DFT results

Crystal	Case	Functional	Result
product complex (PC) of the gas-phase protolysis reaction Zr(N(CH3)2)4 + HI → Zr(N(CH3)2)3I + HN(CH3)2	singlet state	ωB97X-D3(BJ)	hydrogen–nitrogen distance for the bond that the reaction forms 1.02 angstrom; H–N Mayer BO (bond made in the reaction) 0.94
RhCl3 + HN(CH3)2 → Rh(N(CH3)2)Cl2 + HCl (protonolysis, gas phase)	-	ωB97X-D3(BJ)	bond distance d(H–N) (reactant 2, reacting bond) 1.01 angstrom; Mayer bond order (MBO) of the reactive H–N bond in the second reactant 0.98
the transition state of the gas-phase protolysis Hf(N(CH3)2)4 + N2H4 → Hf(N(CH3)2)3(NH2NH) + HN(CH3)2	singlet path	ωB97X-D3(BJ)	distance between the H and N atoms of the bond being made 1.36 angstrom; BO_Mayer(H–N) of the forming bond 0.38
protolysis of cyclopentadienyl(nitrosyl)nickel by N2H4 in the gas phase, giving Ni(NH2NH)(NO) and cyclopentadiene	-	ωB97X-D3(BJ)	bond distance d(H–N) (reactant 2, reacting bond) 1.02 angstrom; Mayer bond order (MBO) of the reactive H–N bond in the second reactant 0.99
precursor complex for gas-phase protolysis, Ta(N(CH3)2)5 + CH3OH → Ta(N(CH3)2)4(CH3O) + HN(CH3)2	singlet state	ωB97X-D3(BJ)	hydrogen–nitrogen distance for the bond that the reaction forms 2.47 angstrom; H–N Mayer BO (bond made in the reaction) 0.00
reactant complex of the gas-phase protolysis Cu(iPr-amd) + HN(CH3)2 → Cu(N(CH3)2) + HiPr-amd	singlet; HiPr-amd: N,N'-diisopropylacetamidine, iPr-amd: N,N'-diisopropylacetamidinate	ωB97X-D3(BJ)	hydrogen–nitrogen distance for the bond that the reaction forms 3.93 angstrom; H–N Mayer BO (bond made in the reaction) 0.00
product complex of the gas-phase protolysis W((CH3)3CN)2(N(CH3)2)2 + HCOOH → W((CH3)3CN)2(N(CH3)2)(HCOO) + HN(CH3)2	singlet state	ωB97X-D3(BJ)	hydrogen–nitrogen distance for the bond that the reaction forms 1.02 angstrom; H–N Mayer BO (bond made in the reaction) 0.94
gas-phase reaction MoCp2 + SiH3NHSiH3 → MoH(N(SiH3)2)Cp2	second reactant: a molecular model of an imide bridge; surface modeled: silicon nitride	ωB97X-D3(BJ)	H–N distance in the product (broken bond) 2.43 angstrom; MBO(H···N) for the cleaved bond in the product 0.00; new Mo–H bond length in the product 1.66 angstrom; Mayer bond order of the new Mo-H bond in the product 0.80; new Mo–N bond length in the product 2.13 angstrom; Mayer bond order of the new Mo-N bond in the product 0.67
product complex of the gas-phase protolysis Ni(Me-amd)2 + HCOOH → Ni(Me-amd)(HCOO) + HMe-amd	singlet; HMe-amd: N,N'-dimethylacetamidine, Me-amd: N,N'-dimethylacetamidinate	ωB97X-D3(BJ)	hydrogen–nitrogen distance for the bond that the reaction forms 1.03 angstrom; H–N Mayer BO (bond made in the reaction) 0.92
product complex of the gas-phase protolysis Nb(N(CH3)2)5 + CH3CH(CH3)OH → Nb(CH3CH(CH3)O)(N(CH3)2)4 + HN(CH3)2	singlet state	ωB97X-D3(BJ)	hydrogen–nitrogen distance for the bond that the reaction forms 1.02 angstrom; H–N Mayer BO (bond made in the reaction) 0.92
reactant complex of the gas-phase silylation Cu(iPr-amd) + SiHCl3 → Cu(SiCl3) + HiPr-amd	singlet; HiPr-amd: N,N'-diisopropylacetamidine, iPr-amd: N,N'-diisopropylacetamidinate	ωB97X-D3(BJ)	hydrogen–nitrogen distance for the bond that the reaction forms 3.15 angstrom; H–N Mayer BO (bond made in the reaction) 0.00
reactant complex of the gas-phase silylation Sc(N(CH3)2)3 + SiH4 → Sc(N(CH3)2)2(SiH3) + HN(CH3)2	singlet state	ωB97X-D3(BJ)	hydrogen–nitrogen distance for the bond that the reaction forms 2.67 angstrom; H–N Mayer BO (bond made in the reaction) 0.00